DFT results

Crystal & Symmetry & Functional & Result \\
\hline
GaB4As2P2Sb & P1, No. 1 & DSH & calculated energy band gap 1.52 eV \\
LiAuPtTi & I-4m2, No. 119 & DFT-r2SCAN & density of states N(E) averaged over approximately EF ± 0.2 eV 0.634 states/eV per atom; ⟨vF⟩ 5.353 10⁵ m/s; orientationally averaged unscreened plasma frequency 5.688 eV; basal-plane Drude plasma energy ħω_p 5.691 eV; ωp ∥ c 5.681 eV; directionally averaged resistivity–mean free path product 8.374 10⁻¹⁶ Ω m² \\